Calculations on an O atom (bonded to 3 Ga; 2.61 Å from the defect) at an O vacancy with one H 2.0 Å away (charge -1; as H on metal; the missing O was bonded to 1 In and 2 Ga; the metals nearest to the vacant site are In at 1.5 Å, Ga at 2.0 Å, Ga at 2.6 Å, Zn at 3.3 Å and Ga at 3.4 Å) in amorphous In-Ga-Zn oxide (In:Ga:Zn = 2:3:1) with r²SCAN (remark: not checked against measurements; a learned potential made the glass; it may ionize in a larger cell; metals trap two of the electrons, and in HSE06 such forms are almost never as stable as charge +1; without the cell's charged background, about 0.2 eV higher per unit of positive charge; with the core hole its sign may differ) yield an initial-state chemical shift of the O 1s binding energy from its mean in the defect-free film of -0.63 eV and an O 1s binding energy shift in the initial-state approximation, relative to the same atom without the defect of 0.09 eV.
Calculations on an O atom (bonded to 1 In and 3 Zn; 2.69 Å from the defect) at an O vacancy (charge 0; the missing O was bonded to 1 In and 3 Zn; nearest metals Zn at 1.6 Å, Zn at 2.1 Å, Zn at 2.3 Å, In at 2.6 Å and Zn at 3.3 Å) in amorphous InZnO_x (In/Zn = 1/5) with r²SCAN (remark: not checked against measurements; a learned potential made the glass; with the core hole its sign may differ) yield an initial-state chemical shift of the O 1s binding energy from its mean in the defect-free film of 0.13 eV and an O 1s binding energy shift in the initial-state approximation, relative to the same atom without the defect of 0.38 eV.